DFT results

InSe (indium(II) selenide) in R3m, rhombohedral | r2SCAN+D3(BJ) | ΔEf: -0.66 eV per atom; vs lab value: formation enthalpy -118 kJ/mol (rhombohedral, 298 K)